Relaxed structures from a DFT study of these cases:
- S on N's site with added H near the interface of Si3N4 on the polar faces of GaN
- S on N's site near the interface of Si3N4 on the polar faces of GaN

They can include metastable forms and reference structures, such as a clean host or a free molecule. Learned potentials proposed many of the starting structures, and made any amorphous part.

A periodic cell (Ga75H22N145SSi50, charge +2), relaxed in HSE06:
293
Lattice="11.4786 0 0 -0.4415 11.4701 0 -0.2932 -0.2245 23.9293" pbc="T T T"
H 7.149 10.317 -0.002
N 10.157 1.238 0.417
N 0.029 6.622 0.518
N 9.183 4.399 0.669
N 6.127 4.979 0.745
N 6.991 1.967 0.817
N 3.84 2.717 0.821
N 0.762 3.566 0.816
N 2.163 8.859 0.836
N 10.539 9.637 0.796
N 4.308 11.092 0.762
N 3.067 5.76 0.858
N 8.292 7.35 0.903
N 5.263 8.07 0.866
N 1.681 0.433 0.956
N 7.394 10.404 0.974
Ga 8.734 2.504 1.231
Ga 9.199 10.988 1.242
Ga 0.377 1.702 1.328
Ga 1.787 7.008 1.301
Ga 10.123 7.817 1.286
Ga 6.525 0.277 1.443
Ga 3.407 0.912 1.419
Ga 5.688 3.179 1.389
Ga 2.58 4.074 1.444
Ga 10.946 4.865 1.384
Ga 7.838 5.549 1.423
Ga 4.758 6.255 1.391
Ga 3.936 9.339 1.449
Ga 0.842 10.172 1.388
Ga 6.991 8.619 1.521
N 9.182 10.967 3.234
N 0.324 1.771 3.31
N 8.79 2.509 3.264
N 10.959 4.822 3.31
N 7.865 5.533 3.349
N 1.702 7.056 3.295
N 10.091 7.822 3.271
N 6.528 0.199 3.401
N 3.51 0.962 3.376
N 5.653 3.264 3.359
N 2.567 3.99 3.396
N 4.817 6.317 3.372
N 6.997 8.622 3.433
N 3.937 9.366 3.374
N 0.821 10.118 3.461
Ga 1.704 0.55 3.843
Ga 10.436 9.648 3.813
Ga 7.009 2.001 3.943
Ga -0.035 6.575 3.938
Ga 8.308 7.313 3.943
Ga 2.198 8.783 3.915
Ga 10.076 1.245 3.974
Ga 3.912 2.743 4.019
Ga 0.797 3.521 3.985
Ga 9.206 4.267 3.961
Ga 6.098 5.025 4.003
Ga 3.036 5.784 3.958
Ga 5.238 8.077 4.04
Ga 7.442 10.433 3.991
Ga 4.347 11.158 4.045
N 10.473 9.666 5.802
Ga 0.818 10.155 5.822
N 1.699 0.502 5.884
N 7.007 1.985 5.925
N 0.809 3.505 5.948
N 9.215 4.28 5.925
N 6.109 5.029 5.95
N 3.021 5.801 5.935
N -0.043 6.561 5.896
N 8.303 7.332 5.896
N 2.156 8.837 5.901
N 10.093 1.221 5.951
N 3.9 2.738 5.973
N 5.218 8.099 5.982
N 7.46 10.412 5.959
N 4.338 11.154 5.994
Ga 10.092 7.857 6.27
Ga 7.873 5.543 6.546
Ga 6.559 0.21 6.597
Ga 3.451 0.964 6.615
Ga 0.375 1.729 6.616
Ga 8.757 2.497 6.577
Ga 5.672 3.24 6.582
Ga 2.579 4.019 6.594
Ga 10.979 4.777 6.575
Ga 4.785 6.297 6.588
Ga 1.714 7.072 6.579
Ga 6.991 8.629 6.565
Ga 3.893 9.376 6.61
Ga 9.212 10.924 6.613
H 0.669 10.207 7.9
N 8.75 2.524 8.534
N 5.663 3.225 8.535
N 11.007 4.748 8.537
N 7.85 5.538 8.491
N 4.806 6.29 8.542
N 1.769 7.083 8.532
S 10.129 7.968 8.537
N 6.943 8.649 8.52
N 6.544 0.194 8.563
N 3.453 0.973 8.574
N 0.397 1.711 8.6
N 2.583 4.015 8.559
N 3.856 9.366 8.55
N 9.208 10.961 8.591
N 0.829 10.195 8.896
Ga 9.203 4.312 9.147
Ga 10.069 1.29 9.214
Ga 6.99 1.98 9.195
Ga 3.91 2.752 9.224
Ga 6.107 4.984 9.168
Ga 3.062 5.779 9.21
Ga 0.134 6.418 9.239
Ga 8.078 7.283 9.21
Ga 5.186 8.095 9.155
Ga 7.432 10.41 9.218
Ga 4.318 11.144 9.193
Ga 0.852 3.483 9.256
Ga 2.162 8.826 9.307
Ga 1.761 0.539 9.378
Ga 10.529 9.98 9.573
N 9.2 4.349 11.065
N 6.141 4.98 11.115
N -0.038 6.616 11.109
N 8.32 7.371 11.078
N 5.24 8.051 11.088
N 4.274 11.091 11.128
N 10.059 1.245 11.154
N 6.992 1.965 11.157
N 3.9 2.755 11.177
N 0.831 3.523 11.248
N 3.011 5.8 11.152
N 2.149 8.825 11.238
N 7.434 10.399 11.183
N 1.726 0.447 11.332
N 10.536 9.783 11.479
Ga 6.471 0.166 11.734
Ga 8.765 2.573 11.718
Ga 10.958 4.844 11.709
Ga 4.803 6.25 11.728
Ga 5.667 3.215 11.8
Ga 7.86 5.606 11.767
Ga 10.087 7.885 11.767
Ga 6.982 8.601 11.751
Ga 3.94 9.285 11.803
Ga 3.508 0.975 11.906
Ga 0.342 1.721 11.897
Ga 2.612 4.048 11.942
Ga 1.699 7.039 11.882
Ga 9.084 11.046 11.993
Ga 0.961 10.115 12.108
H 0.164 1.519 13.429
H 3.764 1.128 13.481
N 6.116 0.016 13.563
N 8.938 2.95 13.566
N 10.797 5.182 13.621
N 5.019 6.09 13.614
N 9.993 7.79 13.646
N 6.982 8.266 13.619
N 8.079 5.76 13.664
N 2.951 4.274 13.809
N 1.401 7.124 13.777
N 4.064 8.672 13.771
N 5.582 3.128 13.878
N 9.03 -0.002 13.971
N 1.585 9.81 13.993
H 6.55 3.383 14.103
H -0.022 4.516 14.055
Si 9.152 4.563 14.115
Si 8.398 7.403 14.18
Si 5.496 7.593 14.223
H 4.27 9.597 14.175
Si -0.219 6.821 14.297
Si 4.555 4.638 14.375
H 0.463 2.643 14.493
Si 2.39 8.326 14.521
H 9.328 10.979 14.533
Si 5.604 1.337 14.604
Si 6.957 11.184 14.649
Si 8.837 1.728 14.746
N 0.562 3.395 15.175
N 7.26 1.375 15.307
Si 2.183 3.908 15.288
Si 0.906 10.596 15.282
N 1.529 0.803 15.513
N 10.681 10.642 15.687
N 3.38 2.737 15.849
N 9.207 4.307 15.774
N 4.662 0.458 15.911
N 10.112 1.833 15.92
N 5.696 7.638 15.925
N 8.471 7.852 15.873
N 6.587 10.166 15.937
N -0.391 6.777 16.033
N 4.707 4.827 16.099
Si 10.626 3.453 16.197
N 2.81 8.035 16.196
Si -0.089 0.8 16.295
Si 3.029 1.176 16.287
H 9.038 5.087 16.395
N 1.954 5.253 16.412
Si 7.039 8.582 16.453
Si 9.807 7.576 16.916
Si 4.384 7.924 16.925
N 1.293 10.024 16.91
Si 5.275 10.861 16.934
Si 4.54 3.336 16.994
H 6.422 2.048 17.075
Si 3.449 5.39 17.216
Si 0.499 5.743 17.171
Si -0.362 10.192 17.311
N 4.25 9.574 17.537
N 11.08 4.21 17.631
Si 2.517 9.163 17.617
N 5.691 2.345 17.725
N 2.59 1.353 17.927
H 6.814 6.045 17.852
N 10.306 8.907 17.947
N -0.137 0.309 18.009
N 9.404 6.423 18.101
N 4.069 6.692 18.114
N 6.851 0.114 18.179
N 3.503 3.998 18.209
N 7.088 8.763 18.161
H 2.046 0.611 18.339
N 0.609 6.744 18.596
H 8.738 2.145 18.693
Si 7.933 5.986 18.807
Si 2.678 2.723 18.94
Si 7.374 10.356 18.883
N 9.655 2.205 19.124
Si 10.068 3.887 19.064
Si 5.907 1.269 19.156
N 8.363 4.422 19.347
N 2.117 8.841 19.342
Si 10.366 0.68 19.418
Si 10.573 6.509 19.384
N 8.983 10.668 19.501
Si 10.113 9.294 19.647
Si 6.507 8.118 19.722
Si 4.283 6.271 19.832
Si 1.611 7.26 19.94
N 4.985 -0.079 19.956
N 1.31 3.025 19.969
N 3.824 2.282 20.116
N 10.939 4.976 20.087
N 5.435 4.897 20.18
N 2.571 5.855 20.274
N 7.501 6.855 20.256
N 9.902 7.77 20.325
N 4.901 7.92 20.276
N 6.647 9.746 20.319
N 6.403 2.471 20.367
Si 7.113 4.037 20.434
N 2.144 0.311 20.5
Si 1.14 4.655 20.606
N -0.021 9.883 20.598
Si 1.723 10.057 20.579
Si 4.901 3.356 20.748
Si 3.777 0.723 20.792
Si 4.79 9.73 20.798
Si 1.137 1.593 21.043
N 10.996 0.931 21.132
H -0.377 10.701 21.106
Si 8.694 7.371 21.468
H 0.156 8.219 21.498
N 0.702 7.359 21.55
N 3.147 9.881 21.673
Si 7.274 10.087 21.91
N 8.373 0.279 22.135
N 7.362 4.296 22.171
N 0.786 4.824 22.316
N 8.211 8.74 22.332
H 7.562 0.832 22.427
N 4.515 3.631 22.403
N 9.544 6.021 22.357
N 5.541 10.143 22.401
N 4.074 0.935 22.47
Si 9.806 1.262 22.471
N 1.672 2.284 22.538
N 10.122 3.033 22.508
H 5.489 6.121 22.555
Si -0.169 6.223 22.614
Si 8.969 4.392 22.818
Si 5.783 4.72 22.917
Si 4.063 10.827 22.937
Si 3.428 2.406 23.025
Si 0.38 3.347 23.02
H 1.912 8.662 23.743
H 10.213 9.402 23.703
H 7.937 7.287 23.823
H 5.011 7.888 23.777

A periodic cell (Ga75H22N145SSi50, charge +1, net moment 1 μB), relaxed in HSE06:
293
Lattice="11.4786 0 0 -0.4415 11.4701 0 -0.2932 -0.2245 23.9293" pbc="T T T"
N 10.154 1.238 0.408
N 0.028 6.618 0.51
N 9.182 4.398 0.667
N 6.126 4.974 0.747
N 10.525 9.632 0.742
N 1.685 0.439 0.843
N 6.989 1.964 0.814
N 3.839 2.716 0.819
N 0.762 3.564 0.812
N 3.065 5.759 0.849
N 2.171 8.85 0.782
N 4.306 11.091 0.757
N 8.286 7.348 0.898
N 5.26 8.067 0.864
N 7.387 10.401 0.965
Ga 8.733 2.499 1.236
Ga 9.199 10.98 1.233
Ga 0.39 1.684 1.318
Ga 1.789 7.015 1.3
Ga 10.122 7.822 1.28
Ga 0.841 10.176 1.317
Ga 6.521 0.274 1.448
Ga 3.385 0.904 1.413
Ga 5.685 3.172 1.396
Ga 2.58 4.075 1.447
Ga 10.947 4.862 1.386
Ga 7.838 5.549 1.427
Ga 4.752 6.255 1.396
Ga 3.923 9.336 1.445
Ga 6.987 8.618 1.523
N 9.185 10.964 3.212
N 0.335 1.75 3.292
N 8.79 2.506 3.263
N 10.962 4.813 3.309
N 1.7 7.066 3.283
N 10.093 7.817 3.251
N 0.818 10.117 3.304
N 6.529 0.195 3.402
N 3.494 0.95 3.361
N 5.648 3.258 3.362
N 2.566 3.993 3.396
N 7.863 5.531 3.35
N 4.813 6.316 3.373
N 6.99 8.621 3.432
N 3.923 9.367 3.363
Ga 10.488 9.66 3.792
Ga 1.689 0.479 3.871
Ga 7.008 1.996 3.945
Ga -0.033 6.577 3.927
Ga 8.313 7.319 3.937
Ga 2.143 8.832 3.913
Ga 10.085 1.234 3.962
Ga 3.899 2.728 4.015
Ga 0.8 3.499 3.98
Ga 9.207 4.265 3.961
Ga 6.093 5.023 4.003
Ga 3.024 5.797 3.959
Ga 5.221 8.085 4.037
Ga 7.454 10.43 3.987
Ga 4.338 11.154 4.037
N 10.446 9.66 5.725
N 1.702 0.506 5.839
N 10.096 1.219 5.945
N 7.008 1.984 5.928
N 0.807 3.502 5.947
N 9.216 4.278 5.925
N 3.018 5.8 5.938
N -0.044 6.561 5.891
N 8.3 7.326 5.892
N 2.161 8.834 5.852
N 3.901 2.736 5.973
N 6.108 5.028 5.951
N 5.218 8.1 5.981
N 7.457 10.415 5.958
N 4.334 11.155 5.992
Ga 10.093 7.873 6.239
Ga 0.781 10.143 6.239
Ga 7.874 5.543 6.54
Ga 6.553 0.206 6.591
Ga 3.431 0.957 6.604
Ga 0.392 1.71 6.605
Ga 8.765 2.491 6.571
Ga 5.67 3.237 6.577
Ga 2.577 4.018 6.587
Ga 10.983 4.781 6.566
Ga 4.782 6.301 6.583
Ga 1.718 7.096 6.566
Ga 6.991 8.63 6.556
Ga 3.87 9.371 6.596
Ga 9.23 10.906 6.594
H 0.73 10.191 8.089
N 8.756 2.523 8.533
N 5.667 3.229 8.535
N 11.012 4.757 8.537
N 7.856 5.542 8.49
N 4.809 6.294 8.542
N 1.775 7.095 8.536
S 10.14 7.991 8.523
N 6.947 8.649 8.517
N 6.541 0.195 8.564
N 3.446 0.976 8.581
N 0.408 1.711 8.609
N 2.586 4.018 8.559
N 3.852 9.366 8.553
N 9.213 10.958 8.591
Ga 9.208 4.314 9.139
Ga 5.19 8.102 9.148
N 0.852 10.205 9.134
Ga 10.079 1.286 9.207
Ga 6.994 1.98 9.187
Ga 3.913 2.753 9.218
Ga 0.853 3.487 9.249
Ga 6.111 4.991 9.159
Ga 3.062 5.785 9.203
Ga 0.135 6.435 9.231
Ga 8.096 7.291 9.199
Ga 7.437 10.413 9.207
Ga 4.311 11.144 9.188
Ga 1.769 0.557 9.438
Ga 2.174 8.822 9.358
Ga 10.52 9.987 9.612
N 9.205 4.351 11.062
N 6.148 4.988 11.11
N -0.032 6.626 11.11
N 8.33 7.374 11.075
N 5.248 8.056 11.089
N 4.274 11.096 11.134
N 10.065 1.246 11.156
N 6.997 1.968 11.155
N 3.91 2.762 11.18
N 3.017 5.798 11.151
N 7.439 10.401 11.18
N 0.833 3.53 11.251
N 2.175 8.811 11.293
N 1.745 0.484 11.413
N 10.523 9.788 11.525
Ga 6.479 0.165 11.724
Ga 8.771 2.574 11.711
Ga 10.962 4.853 11.701
Ga 4.808 6.255 11.722
Ga 6.991 8.602 11.747
Ga 5.679 3.225 11.793
Ga 7.867 5.611 11.758
Ga 10.091 7.89 11.776
Ga 3.957 9.289 11.823
Ga 3.535 0.991 11.924
Ga 0.336 1.739 11.922
Ga 2.615 4.05 11.936
Ga 1.707 7.032 11.896
Ga 9.082 11.05 12.005
Ga 0.968 10.12 12.112
H 0.102 1.56 13.449
H 3.88 1.174 13.51
N 6.118 -0.002 13.554
N 8.932 2.95 13.564
N 10.798 5.179 13.619
N 5.018 6.092 13.612
N 6.986 8.263 13.62
N 8.079 5.76 13.661
N 9.996 7.781 13.656
N 2.951 4.271 13.809
N 1.405 7.114 13.793
N 4.073 8.671 13.789
N 5.586 3.138 13.87
N 9.024 0.003 13.979
H -0.021 4.511 14.049
N 1.591 9.805 14.007
H 6.552 3.385 14.107
Si 9.151 4.562 14.11
Si 8.4 7.4 14.181
Si 5.5 7.591 14.225
H 4.279 9.593 14.199
Si -0.217 6.814 14.302
Si 4.556 4.637 14.369
H 0.458 2.646 14.492
Si 2.393 8.323 14.527
H 9.323 10.984 14.536
Si 5.569 1.326 14.57
Si 6.949 11.188 14.649
Si 8.822 1.731 14.745
N 0.561 3.392 15.181
N 7.239 1.378 15.293
Si 2.184 3.906 15.288
Si 0.906 10.593 15.288
N 1.525 0.801 15.511
N 10.68 10.64 15.691
N 3.378 2.732 15.846
N 9.205 4.309 15.771
N 4.653 0.446 15.907
N 10.102 1.833 15.921
N 5.699 7.634 15.929
N 8.471 7.85 15.875
N 6.584 10.166 15.936
N -0.392 6.773 16.038
N 4.705 4.825 16.095
Si 10.622 3.452 16.196
N 2.809 8.032 16.204
Si -0.096 0.8 16.291
Si 3.026 1.172 16.287
H 9.04 5.092 16.389
N 1.954 5.25 16.415
Si 7.039 8.582 16.452
Si 9.807 7.576 16.918
Si 4.386 7.923 16.928
N 1.293 10.027 16.919
Si 5.272 10.861 16.932
Si 4.539 3.332 16.988
H 6.41 2.035 17.059
Si 3.451 5.389 17.214
Si 0.498 5.74 17.174
Si -0.362 10.195 17.316
N 4.251 9.572 17.54
N 11.075 4.208 17.63
Si 2.517 9.161 17.62
N 5.688 2.34 17.716
H 6.816 6.045 17.848
N 2.588 1.352 17.925
N 10.307 8.908 17.948
N -0.141 0.314 18.009
N 9.403 6.424 18.103
N 4.074 6.688 18.114
N 6.851 0.115 18.176
N 3.505 3.995 18.205
N 7.089 8.763 18.16
H 2.047 0.61 18.341
N 0.608 6.742 18.597
H 8.73 2.146 18.701
Si 7.931 5.987 18.806
Si 2.678 2.723 18.937
Si 7.373 10.357 18.881
N 9.65 2.206 19.123
Si 10.064 3.887 19.064
Si 5.905 1.27 19.152
N 8.36 4.422 19.345
N 2.116 8.839 19.344
Si 10.365 0.683 19.421
Si 10.572 6.509 19.385
N 8.982 10.669 19.499
Si 10.111 9.294 19.648
Si 6.506 8.12 19.723
Si 4.284 6.27 19.832
N 4.982 -0.076 19.948
Si 1.61 7.259 19.943
N 1.307 3.026 19.96
N 3.823 2.283 20.111
N 10.937 4.975 20.084
N 5.434 4.897 20.175
N 2.571 5.853 20.271
N 7.499 6.855 20.254
N 9.9 7.771 20.323
N 4.9 7.92 20.275
N 6.644 9.749 20.316
N 6.401 2.473 20.36
Si 7.112 4.038 20.435
N 2.143 0.313 20.496
Si 1.137 4.653 20.605
N -0.022 9.885 20.595
Si 1.723 10.058 20.579
Si 4.9 3.356 20.748
Si 3.777 0.724 20.79
Si 4.788 9.735 20.796
Si 1.137 1.595 21.042
N 10.996 0.932 21.13
H -0.377 10.703 21.104
N 0.7 7.358 21.546
Si 8.692 7.37 21.467
H 0.158 8.219 21.497
N 3.146 9.884 21.667
Si 7.271 10.092 21.908
N 8.371 0.282 22.128
N 7.362 4.294 22.169
N 0.783 4.826 22.311
N 8.206 8.742 22.319
H 7.563 0.828 22.443
N 4.515 3.631 22.401
N 9.541 6.02 22.351
N 5.538 10.148 22.394
N 4.077 0.938 22.464
Si 9.805 1.263 22.478
N 1.678 2.297 22.525
N 10.123 3.035 22.502
H 5.492 6.115 22.554
Si -0.17 6.223 22.619
Si 8.969 4.39 22.821
Si 5.783 4.715 22.925
Si 4.061 10.831 22.94
Si 3.427 2.406 23.027
Si 0.381 3.349 23.02
H 1.947 8.625 23.692
H 10.151 9.383 23.652
H 7.925 7.278 23.819
H 5.008 7.881 23.775
H 6.837 10.085 23.922

A periodic cell (Ga75H22N145SSi50, charge +1, net moment 1 μB), relaxed in HSE06:
293
Lattice="11.4786 0 0 -0.4415 11.4701 0 -0.2932 -0.2245 23.9293" pbc="T T T"
H 7.222 10.319 0.003
N 10.168 1.238 0.424
N 0.038 6.631 0.522
N 9.193 4.404 0.668
N 6.143 4.982 0.744
N 1.7 0.444 0.846
N 7.005 1.97 0.807
N 3.852 2.72 0.82
N 0.772 3.57 0.817
N 2.187 8.858 0.794
N 10.549 9.641 0.763
N 4.319 11.096 0.761
N 3.078 5.77 0.851
N 8.319 7.359 0.915
N 5.282 8.076 0.866
N 7.422 10.41 0.986
Ga 8.749 2.505 1.235
Ga 0.409 1.689 1.329
Ga 1.802 7.025 1.31
Ga 10.148 7.843 1.321
Ga 0.861 10.185 1.34
Ga 9.234 10.982 1.277
Ga 6.54 0.278 1.438
Ga 3.397 0.909 1.423
Ga 5.701 3.178 1.39
Ga 2.594 4.084 1.442
Ga 10.959 4.874 1.387
Ga 7.855 5.56 1.43
Ga 4.77 6.262 1.39
Ga 7.009 8.623 1.527
Ga 3.941 9.34 1.452
N 0.358 1.754 3.306
N 8.808 2.515 3.26
N 10.978 4.83 3.31
N 1.718 7.078 3.296
N 10.124 7.854 3.298
N 0.849 10.128 3.323
N 9.225 10.956 3.26
N 6.55 0.201 3.394
N 3.507 0.957 3.371
N 5.668 3.267 3.355
N 2.584 4 3.388
N 7.887 5.549 3.354
N 4.835 6.32 3.365
N 7.015 8.624 3.434
N 3.944 9.368 3.37
Ga 1.708 0.48 3.905
Ga 7.025 2.002 3.94
Ga 3.047 5.802 3.949
Ga -0.015 6.59 3.948
Ga 2.164 8.843 3.937
Ga 10.549 9.684 3.89
Ga 10.1 1.247 3.969
Ga 3.918 2.737 4.006
Ga 0.816 3.514 3.971
Ga 9.224 4.275 3.96
Ga 6.117 5.031 4
Ga 8.345 7.334 3.955
Ga 5.248 8.085 4.03
Ga 7.472 10.434 3.988
Ga 4.36 11.16 4.032
N 1.718 0.508 5.875
N 10.1 1.235 5.942
N 7.02 1.991 5.92
N 0.821 3.521 5.933
N 9.232 4.291 5.922
N 6.137 5.035 5.947
N 3.047 5.797 5.923
N -0.026 6.576 5.909
N 8.347 7.35 5.91
N 2.196 8.836 5.874
N 10.572 9.702 5.86
N 3.92 2.746 5.961
N 5.257 8.091 5.97
N 7.477 10.417 5.95
N 4.355 11.159 5.982
Ga 10.133 7.899 6.309
Ga 0.919 10.174 6.388
Ga 7.898 5.56 6.543
Ga 6.571 0.213 6.586
Ga 3.462 0.974 6.603
Ga 0.391 1.737 6.585
Ga 8.769 2.507 6.568
Ga 5.686 3.246 6.574
Ga 2.593 4.021 6.577
Ga 10.996 4.792 6.569
Ga 4.806 6.298 6.578
Ga 1.749 7.081 6.555
Ga 7.019 8.635 6.562
Ga 3.927 9.366 6.584
Ga 9.234 10.927 6.607
N 1.156 10.141 8.329
H 0.267 9.668 8.447
N 8.733 2.557 8.527
N 5.654 3.229 8.53
N 2.585 4.008 8.544
N 11.011 4.77 8.535
N 7.865 5.562 8.491
N 4.817 6.282 8.534
N 1.791 7.06 8.515
N 6.972 8.647 8.519
N 3.951 9.35 8.53
N 6.516 0.213 8.554
N 3.42 0.961 8.566
N 0.374 1.724 8.565
S 10.177 8.091 8.596
N 9.1 11.015 8.571
Ga 9.208 4.331 9.14
Ga 5.232 8.075 9.146
Ga 10.048 1.319 9.187
Ga 6.981 1.987 9.183
Ga 3.892 2.729 9.206
Ga 0.854 3.481 9.232
Ga 6.117 4.986 9.157
Ga 3.07 5.764 9.195
Ga 0.131 6.453 9.222
Ga 8.131 7.306 9.203
Ga 2.246 8.81 9.22
Ga 7.384 10.423 9.213
Ga 4.3 11.148 9.168
Ga 1.669 0.415 9.269
Ga 10.41 10.249 9.772
N 10.034 1.232 11.15
N 9.193 4.346 11.064
N 6.134 4.976 11.108
N 3.003 5.794 11.142
N -0.052 6.613 11.104
N 8.311 7.365 11.082
N 5.235 8.043 11.084
N 4.263 11.084 11.11
N 6.979 1.963 11.153
N 3.887 2.75 11.163
N 0.823 3.511 11.229
N 2.122 8.833 11.176
N 7.412 10.401 11.193
N 1.713 0.407 11.266
N 10.464 9.779 11.642
Ga 6.446 0.165 11.726
Ga 8.752 2.572 11.71
Ga 10.957 4.837 11.692
Ga 4.794 6.244 11.717
Ga 6.974 8.597 11.75
Ga 0.34 1.693 11.846
Ga 5.65 3.211 11.781
Ga 7.85 5.601 11.759
Ga 10.069 7.871 11.782
Ga 3.919 9.278 11.765
Ga 3.48 0.96 11.859
Ga 2.6 4.04 11.926
Ga 1.687 7.045 11.851
Ga 0.932 10.109 12.091
Ga 9.029 11.063 12.072
H 3.744 1.117 13.446
H 0.201 1.504 13.39
N 6.098 0.025 13.563
N 8.925 2.939 13.565
N 10.793 5.165 13.612
N 5.004 6.086 13.607
N 6.973 8.255 13.62
N 8.062 5.743 13.663
N 9.978 7.753 13.663
N 2.936 4.269 13.801
N 1.391 7.124 13.759
N 4.05 8.666 13.751
N 5.561 3.127 13.868
N 9.003 0.007 14.008
H -0.029 4.494 14.041
N 1.577 9.808 13.984
H 6.53 3.379 14.09
Si 9.145 4.554 14.105
H 4.254 9.596 14.143
Si 8.383 7.384 14.183
Si 5.482 7.59 14.212
Si -0.223 6.803 14.293
Si 4.54 4.635 14.365
H 0.454 2.63 14.487
Si 2.38 8.324 14.507
Si 5.572 1.342 14.597
H 9.303 10.984 14.564
Si 6.926 11.196 14.661
Si 8.81 1.737 14.762
N 0.553 3.379 15.174
N 7.228 1.387 15.316
Si 2.173 3.9 15.28
Si 0.893 10.59 15.272
N 1.515 0.796 15.514
N 10.667 10.639 15.683
N 3.37 2.729 15.843
N 9.201 4.301 15.767
N 4.643 0.452 15.911
N 10.095 1.829 15.928
N 5.682 7.637 15.918
N 8.456 7.841 15.876
N 6.568 10.164 15.937
N -0.396 6.767 16.031
N 4.694 4.822 16.091
Si 10.618 3.448 16.195
N 2.799 8.031 16.186
Si -0.102 0.796 16.293
Si 3.014 1.171 16.287
H 9.027 5.081 16.386
N 1.944 5.246 16.405
Si 7.026 8.578 16.449
Si 9.8 7.569 16.912
Si 4.37 7.921 16.917
N 1.28 10.017 16.902
Si 5.257 10.858 16.935
Si 4.528 3.332 16.988
H 6.405 2.041 17.066
Si 3.439 5.387 17.208
Si 0.492 5.738 17.17
Si -0.372 10.188 17.306
N 4.235 9.569 17.534
N 11.073 4.205 17.628
Si 2.503 9.156 17.61
N 5.678 2.342 17.72
H 6.812 6.043 17.847
N 2.577 1.353 17.926
N 10.297 8.903 17.942
N -0.146 0.305 18.008
N 9.4 6.419 18.1
N 4.059 6.688 18.107
N 6.841 0.112 18.175
N 3.493 3.996 18.203
N 7.078 8.762 18.157
H 2.03 0.615 18.34
N 0.604 6.74 18.593
H 8.729 2.142 18.707
Si 7.928 5.983 18.805
Si 2.671 2.723 18.94
Si 7.365 10.355 18.879
N 9.652 2.203 19.124
Si 10.064 3.884 19.063
Si 5.898 1.27 19.153
N 8.358 4.418 19.342
N 2.108 8.839 19.338
Si 10.363 0.678 19.423
Si 10.569 6.507 19.383
N 8.976 10.666 19.498
Si 10.107 9.292 19.643
Si 6.502 8.117 19.721
Si 4.278 6.269 19.826
N 4.977 -0.078 19.948
Si 1.606 7.259 19.94
N 1.302 3.026 19.966
N 3.821 2.283 20.11
N 10.934 4.974 20.083
N 5.431 4.896 20.17
N 2.567 5.854 20.271
N 7.498 6.854 20.252
N 9.897 7.769 20.321
N 4.895 7.918 20.27
N 6.64 9.746 20.315
N 6.4 2.47 20.36
Si 7.112 4.034 20.434
N 2.14 0.313 20.499
Si 1.133 4.654 20.609
N -0.026 9.885 20.589
Si 1.719 10.058 20.577
Si 4.899 3.357 20.747
Si 3.774 0.723 20.792
Si 4.785 9.732 20.797
Si 1.135 1.595 21.047
N 10.995 0.928 21.134
H -0.382 10.699 21.102
N 0.699 7.36 21.545
Si 8.691 7.369 21.468
H 0.155 8.221 21.495
N 3.144 9.884 21.666
Si 7.268 10.089 21.908
N 8.374 0.278 22.14
N 7.368 4.294 22.167
N 0.781 4.829 22.316
N 8.203 8.739 22.321
N 4.521 3.632 22.402
N 9.545 6.022 22.355
N 5.537 10.144 22.394
H 7.569 0.825 22.46
N 4.078 0.937 22.464
Si 9.81 1.257 22.488
N 1.681 2.299 22.528
N 10.128 3.031 22.509
H 5.498 6.116 22.548
Si -0.168 6.23 22.627
Si 8.975 4.391 22.822
Si 5.791 4.718 22.922
Si 4.063 10.83 22.942
Si 3.433 2.406 23.029
Si 0.385 3.35 23.026
H 1.957 8.637 23.704
H 10.176 9.393 23.674
H 7.976 7.294 23.835
H 5.031 7.898 23.777
